With rev-vdW-DF2, we obtain for Li2H6SO3 (space group Amm2) (remark: doubtful: the cell and its end members may not have kept one structure) an enthalpy of mixing ΔH_mix from the C2/m end members LiH₃O₂ and LiH₃S₂ of 20.52 meV per atom.